Relaxed structures from a DFT study of an O vacancy near the interface of orthorhombic HfO2(100) on amorphous SiO2

They can include metastable forms and reference structures, such as a clean host or a free molecule. Learned potentials proposed many of the starting structures, and made any amorphous part.

A periodic cell (Hf100O347Si74, charge +1, net moment 1 μB), relaxed in HSE06:
521
Lattice="11.312 11.2991 0 -11.2096 11.2991 0 0 0 25.829" pbc="T T T"
O -1.62 7.972 0.028
O -0.081 10.218 0.033
O -1.566 19.266 0.016
O 6.775 12.372 0.111
O 2.928 17.304 0.145
O -0.049 21.516 0.06
O 2.854 6.012 0.161
O -6.314 7.636 0.22
O 4.923 7.65 0.233
O -4.504 12.379 0.158
O 0.328 6.757 0.336
O -4.016 8.839 0.276
O 7.229 8.839 0.269
O -1.941 13.198 0.264
O 9.323 13.197 0.288
O 0.398 18.067 0.31
O -8.815 10.908 0.38
O 2.46 10.93 0.401
O -6.355 15.438 0.434
O 4.932 15.447 0.413
Hf -2.187 4.104 0.95
Hf -8.812 13.13 0.94
Hf 2.456 13.138 0.938
Hf -2.134 15.412 0.948
Hf 1.144 16.261 0.948
Hf 1.08 4.951 0.957
Hf -7.708 9.279 1.06
Hf 3.549 9.304 1.112
Hf -0.003 8.572 1.189
Hf 6.807 10.694 1.242
Hf 0.039 19.862 1.199
Hf 4.61 5.872 1.278
Hf -4.452 10.68 1.252
Hf 5.939 14.087 1.334
Hf 4.672 17.169 1.282
Hf -3.063 7.379 1.417
Hf -0.784 11.908 1.419
Hf 10.469 11.903 1.437
Hf -5.329 14.089 1.362
Hf -3.02 18.674 1.405
O -2.5 10.707 1.75
O 8.751 10.697 1.756
O -6.99 12.899 1.781
O 4.282 12.903 1.78
O -0.343 14.999 1.843
O -0.398 3.696 1.852
O -4.709 6.193 1.888
O 1.855 8.426 1.912
O -4.666 17.481 1.881
O 1.91 19.728 1.886
O 2.016 3.393 2.438
O -5.946 10.053 2.39
O 5.332 10.055 2.404
O 0.996 12.391 2.442
O -3.535 14.619 2.42
O 7.719 14.623 2.411
O 2.067 14.69 2.43
O 0.942 1.091 2.452
O -2.404 5.589 2.585
O -7.107 7.878 2.638
O -1.364 7.903 2.564
O -2.359 16.89 2.581
O 3.256 16.866 2.645
O -1.327 19.2 2.559
O 3.227 5.568 2.667
O 4.152 7.889 2.675
O -0.258 10.192 2.668
O -4.747 12.312 2.725
O 6.525 12.317 2.705
O -0.219 21.487 2.683
O 0.768 17.43 2.942
O 0.73 6.113 2.955
O -3.775 8.643 2.994
O 7.484 8.616 3.008
O -8.244 10.686 3.028
O 3.031 10.68 3.021
O -5.91 15.284 3.046
O 5.344 15.299 3.02
O -1.493 1.623 3.113
O -1.438 12.922 3.1
Hf 0.266 2.837 3.608
Hf -4.229 5.096 3.637
Hf 2.414 7.289 3.615
Hf -6.621 11.806 3.59
Hf 4.66 11.811 3.593
Hf 0.315 14.134 3.598
Hf -4.179 16.392 3.642
Hf 2.469 18.598 3.599
Hf -2.013 9.66 3.705
Hf 9.235 9.654 3.712
Hf 3.427 4.054 4.013
Hf -0.991 6.276 4.016
Hf -5.626 8.557 3.953
Hf 5.642 8.555 3.975
Hf -9.999 10.836 3.975
Hf 1.272 10.834 3.97
Hf -3.285 13.105 4.009
Hf 7.975 13.108 4.011
Hf 3.477 15.355 3.997
Hf -0.943 17.577 4.014
O -0.949 4.223 4.525
O -5.454 6.503 4.48
O 5.817 6.498 4.502
O 1.27 8.752 4.515
O -3.178 11.058 4.53
O 8.072 11.059 4.532
O -7.709 13.266 4.47
O 3.546 13.262 4.455
O -0.901 15.525 4.518
O 1.307 20.051 4.505
O 0.516 1.286 5.02
O -6.206 10.319 5.011
O 5.058 10.319 5.018
O 0.577 12.579 5.007
O -3.927 14.854 5.048
O 7.334 14.857 5.048
O 2.752 5.804 5.123
O -1.717 8.076 5.052
O 2.8 17.104 5.101
O -1.672 19.373 5.053
O 1.682 3.537 5.221
O -2.818 5.807 5.201
O -7.331 8.056 5.239
O -0.573 10.335 5.243
O 1.729 14.834 5.206
O -2.772 17.108 5.22
O 3.955 8.048 5.29
O -5.039 12.594 5.313
O 6.21 12.6 5.297
O -0.534 21.638 5.255
O 0.185 6.512 5.73
O -4.334 8.793 5.677
O 6.937 8.798 5.705
O 2.471 11.041 5.721
O -8.8 11.05 5.718
O -2.065 13.325 5.744
O -6.544 15.554 5.727
O 4.712 15.551 5.711
O 0.233 17.814 5.725
O 9.183 13.323 5.755
Hf -2.182 4.073 6.277
Hf 4.562 6.312 6.274
Hf 0.088 8.597 6.254
Hf -4.428 10.845 6.261
Hf 6.828 10.861 6.268
Hf -8.907 13.092 6.266
Hf 2.36 13.088 6.252
Hf -2.135 15.366 6.274
Hf 4.612 17.623 6.255
Hf 0.128 19.9 6.25
Hf -3.167 7.399 6.577
Hf -7.62 9.643 6.597
Hf 3.649 9.643 6.622
Hf -0.879 11.924 6.584
Hf 10.38 11.934 6.598
Hf -5.373 14.159 6.646
Hf 5.893 14.174 6.643
Hf 1.422 16.409 6.631
Hf -3.118 18.7 6.595
Hf 1.371 5.114 6.655
O -4.857 6.212 7.103
O 1.926 8.523 7.147
O 1.962 19.835 7.142
O -0.35 3.965 7.165
O -2.614 10.796 7.163
O 8.643 10.793 7.177
O -7.094 13.038 7.193
O 4.175 13.038 7.181
O -0.307 15.274 7.162
O -4.821 17.537 7.152
O 0.834 1.145 7.582
O -1.387 7.931 7.631
O -5.868 10.208 7.636
O 5.405 10.209 7.64
O 0.886 12.435 7.566
O -1.345 19.232 7.63
O 3.156 5.655 7.702
O -3.606 14.723 7.688
O 7.666 14.734 7.699
O 3.197 16.947 7.673
O -2.505 5.669 7.813
O -6.996 7.948 7.832
O -0.253 10.171 7.793
O -2.472 16.962 7.834
O -0.21 21.48 7.809
O 2.008 3.393 7.931
O 4.273 7.964 7.933
O -4.714 12.451 7.948
O 6.566 12.461 7.94
O 2.048 14.676 7.9
O -3.753 8.534 8.319
O 0.829 17.537 8.339
O -1.508 1.748 8.415
O 0.787 6.241 8.354
O 7.513 8.541 8.386
O -8.193 10.79 8.368
O 3.087 10.788 8.381
O -1.457 13.039 8.402
O 5.296 15.244 8.409
O -5.972 15.261 8.422
Hf -2.056 9.695 8.85
Hf 0.198 2.881 8.922
Hf -4.332 5.204 8.881
Hf 2.495 7.4 8.884
Hf 9.203 9.719 8.862
Hf -6.489 11.939 8.937
Hf 4.793 11.945 8.926
Hf 0.251 14.164 8.907
Hf -4.304 16.485 8.892
Hf 2.555 18.706 8.854
Hf -10.038 10.781 9.141
Hf 1.229 10.777 9.125
Hf -1.012 17.673 9.139
Hf -1.084 6.4 9.168
Hf -5.575 8.668 9.261
Hf 5.7 8.671 9.324
Hf -3.295 13.195 9.302
Hf 7.967 13.231 9.322
Hf 3.472 15.322 9.321
Hf 3.424 4.067 9.364
O -5.583 6.58 9.666
O 1.231 8.733 9.666
O 1.248 20.022 9.666
O -0.972 4.337 9.811
O 5.763 6.603 9.801
O -0.924 15.619 9.8
O -3.005 11.203 9.944
O 8.262 11.23 9.97
O -7.637 13.293 10.022
O 3.588 13.251 9.985
O 0.651 1.23 10.086
O 0.713 12.519 10.067
O -1.692 8.14 10.217
O -6.13 10.422 10.228
O 5.227 10.451 10.219
O 2.768 17.111 10.23
O -1.632 19.419 10.198
O 2.775 5.865 10.287
O -0.581 10.339 10.326
O -3.92 14.972 10.35
O -2.872 5.957 10.364
O 7.34 15.011 10.378
O -2.815 17.223 10.386
O -0.541 21.637 10.36
O -7.4 8.161 10.495
O 1.626 3.558 10.603
O -5.038 12.72 10.579
O 6.226 12.782 10.583
O 1.655 14.827 10.588
O 3.952 8.218 10.664
O -4.295 8.909 10.938
O 0.018 6.553 11.005
O 4.695 15.599 11.022
O 0.011 17.832 11.026
O -2.141 2.205 11.13
O 7.063 8.954 11.105
O -9.005 10.819 11.088
O 2.23 10.807 11.099
O -2.085 13.481 11.11
O -6.499 15.683 11.061
Hf 0.127 8.642 11.43
Hf 4.497 17.678 11.408
Hf 0.17 19.925 11.435
Hf -2.242 4.264 11.464
Hf 4.484 6.452 11.534
Hf 2.218 12.844 11.477
Hf -9.041 12.857 11.493
Hf -2.188 15.508 11.453
Hf -4.557 10.9 11.642
Hf 6.734 10.976 11.645
Hf -1.276 11.686 11.645
Hf 9.994 11.715 11.674
Hf -2.932 18.768 11.719
Hf 1.238 5.266 11.849
Hf -3.055 7.532 11.814
Hf 1.284 16.548 11.816
Hf -5.358 14.274 12.022
O -4.898 6.327 12.128
Hf 5.948 14.353 12.063
Hf -7.917 9.464 12.24
O 6.442 6.728 12.326
O 1.811 8.249 12.319
O 1.857 19.491 12.267
Hf 3.286 9.556 12.377
O -0.437 3.98 12.48
O -0.395 15.272 12.475
O 0.283 1.476 12.6
O -2.832 11.03 12.562
O 8.438 11.1 12.618
O 0.33 12.766 12.557
O 2.996 5.815 12.831
O 3.057 17.076 12.795
O -2.499 5.785 12.941
O -1.399 8.165 12.863
O -0.307 10.289 12.908
O 3.489 12.142 12.922
O -7.747 12.281 12.919
O -1.445 19.47 12.928
O -0.268 21.557 12.937
O -6.108 10.323 13.035
O -2.511 17.052 12.977
O -6.659 7.7 13.125
O 5.219 10.312 13.077
O -5.143 12.521 13.091
O 6.103 12.56 13.075
O -3.772 15.007 13.083
O 1.895 3.274 13.231
O 1.939 14.543 13.219
O 7.507 15.086 13.191
Si 0.282 2.873 13.395
O 4.542 7.655 13.404
Si 0.325 14.147 13.367
Si -5.178 7.191 13.539
O -3.994 8.234 13.515
O -6.686 14.682 13.522
O 4.546 14.65 13.515
Si -6.443 11.773 13.742
O 0.851 17.124 13.737
O 0.799 5.817 13.772
Si 4.842 11.774 13.751
Si 5.998 7.184 13.862
Si -0.974 9.27 13.997
Si -3.455 5.138 14.105
O -8.563 9.839 14.087
Si -3.462 16.29 14.074
Si -0.908 20.559 14.058
Si 3.168 3.49 14.348
Si 2.267 6.109 14.333
O 2.698 9.83 14.263
Si 3.197 14.777 14.347
Si 2.328 17.399 14.281
O -4.798 5.973 14.581
O 6.978 8.254 14.572
O -4.824 17.057 14.583
O -0.277 2.706 14.848
O 0.277 8.722 14.837
O -0.256 13.963 14.805
O 0.358 20.045 14.9
O 2.914 4.864 15.149
O -2.118 9.636 15.078
O 9.108 9.585 15.117
O 2.933 16.156 15.133
O 2.585 18.72 15.143
Si 1.968 20.223 15.14
Si 1.836 8.897 15.241
O 2.461 7.398 15.263
O -2.552 5 15.428
O -6.483 11.927 15.366
O 4.811 11.956 15.37
O -8.372 13.622 15.421
O 2.874 13.602 15.416
O -2.606 16.012 15.406
Si 8.06 8.529 15.782
O 0.415 11.629 15.975
O -10.684 11.698 15.987
O -2.259 18.501 16.088
Si -0.21 1.81 16.192
Si -0.206 13.098 16.165
Si -7.144 13.085 16.319
Si 4.117 13.103 16.318
O -1.825 7.399 16.393
O -6.188 14.4 16.473
O 5.036 14.448 16.451
Si -2.14 8.983 16.577
O -9.237 9.604 16.626
O -1.749 12.894 16.583
O 9.555 12.851 16.591
Si -2.019 16.972 16.588
Si -1.891 5.816 16.672
O 1.723 9.521 16.753
O -0.484 5.101 17.038
O -0.544 16.408 16.96
O 7.236 9.041 17.09
Si 0.497 10.497 17.156
Si -10.448 10.555 17.152
O 0.573 14.037 17.223
O 7.488 14.412 17.159
O 0.539 2.712 17.297
O -3.783 14.351 17.322
O -3.572 9.177 17.359
O -0.925 9.72 17.372
Si 6.032 14.898 17.64
Si -5.251 14.851 17.706
O -7.58 12.668 17.826
O 3.705 12.672 17.827
Si -2.55 13.486 17.848
Si 8.676 13.526 17.766
O -2.702 5.598 18.03
Si -0.206 15.207 18.027
O 6.076 16.469 18.045
O -2.718 16.845 18.017
Si -0.253 3.878 18.088
O -5.238 16.433 18.078
O -10.134 11.369 18.544
O 0.766 11.363 18.501
O -1.624 3.168 18.613
O 7.965 12.386 18.641
O -1.523 14.462 18.642
Si 6.833 8.893 18.681
O -3.122 12.257 18.698
Si -4.235 8.928 18.846
Si -4.005 5.819 18.913
O 5.568 14.077 18.948
Si -4.006 17.11 18.92
O -5.736 14.042 19.009
O 7.164 7.392 19.122
O 5.268 9.034 19.129
O -4.048 7.383 19.206
O -5.828 9.121 19.199
O 0.694 15.73 19.229
O 0.599 4.337 19.347
Si -7.037 13.138 19.299
Si 4.286 13.159 19.282
O 7.689 9.953 19.546
O 1.202 6.898 19.685
O 10.01 11.194 19.663
O 1.357 18.243 19.662
Si 8.431 11.364 19.789
O -3.428 9.898 19.852
Si 0.361 22.259 19.887
O 0.467 9.364 20.003
Si 0.283 10.951 19.987
Si -2.809 11.373 20.004
O 0.587 20.686 20.03
O -6.569 11.844 20.113
O 4.78 11.871 20.096
O -1.24 11.312 20.249
O -3.857 5.067 20.323
O -7.995 13.964 20.331
O 3.311 13.955 20.319
Si 1.22 16.77 20.313
Si 1.108 5.437 20.372
O -8.189 8.765 20.441
O -3.846 16.419 20.361
O 2.978 8.727 20.46
Si 1.441 8.237 20.56
Si -6.582 8.825 20.625
Si 4.584 8.775 20.593
Si 1.589 19.567 20.56
O 2.682 16.388 20.846
O 2.585 5.104 20.893
O 1.12 11.702 21.121
O -10.479 11.784 21.18
O 8.115 12.023 21.222
O -6.193 15.643 21.177
O 5.119 15.586 21.187
O 5.124 7.435 21.327
O -6.065 7.465 21.34
O -3.431 12.126 21.258
Si 3.503 3.895 21.384
Si 3.59 15.185 21.374
Si -4.694 15.932 21.644
Si 6.633 15.868 21.613
O 0.248 16.84 21.612
O 0.148 5.511 21.674
O 5.025 9.916 21.654
O -6.219 9.96 21.732
Si -6.616 11.514 21.7
Si 4.76 11.495 21.673
O 0.931 7.969 22.075
O 7.341 14.499 22.087
O 1.075 19.269 22.07
O -4.023 14.578 22.185
O -8.092 11.729 22.253
Si 7.37 12.91 22.328
O 3.365 11.809 22.365
Si -4.093 12.991 22.406
Si -9.646 11.97 22.536
O 5.875 12.33 22.481
O -5.617 12.467 22.547
Si 1.783 11.954 22.55
O -4.763 5.717 22.763
Si 0.392 6.631 22.822
O -4.77 17.069 22.797
Si 0.497 17.929 22.792
Si -5.775 6.985 22.861
Si 5.417 7.027 22.869
O 3.299 3.651 22.978
O 3.368 14.971 22.971
O 1.423 13.414 23.146
O 1.308 2.14 23.159
O 4.051 6.705 23.648
O 4.161 17.959 23.631
O -0.961 6.746 23.682
O -5.052 8.162 23.736
O 6.141 8.217 23.725
O -10.076 10.876 23.66
O 1.299 10.863 23.657
O -3.214 12.729 23.745
O 8.183 12.724 23.723
O -0.857 18.044 23.659
O 1.577 6.265 23.838
O 1.675 17.531 23.808
Si 2.461 2.836 24.102
Si 2.544 14.149 24.101
Si 2.888 18.24 24.624
Si 2.79 6.972 24.657
O -7.939 13.023 24.923
O 3.366 13.058 24.941
O 2.73 19.766 25.131
O 2.631 8.491 25.179
Si -5.376 8.658 25.22
Si 5.854 8.675 25.229
Si -10.125 11.059 25.243
Si 1.167 11.057 25.236
Si -3.324 13.225 25.248
Si 7.97 13.218 25.221
Si -1.064 17.727 25.249
Si -1.131 6.424 25.269
O 1.86 3.568 25.48
O -0.633 4.779 25.513
O 1.911 14.874 25.468
O -0.575 16.084 25.51
O -6.048 10.084 25.597
O 5.192 10.1 25.623
O -3.805 14.72 25.628
O 7.476 14.712 25.595
O 0.645 12.521 25.749
O 0.579 1.223 25.77
O -2.669 5.882 25.824
O -2.61 17.182 25.807
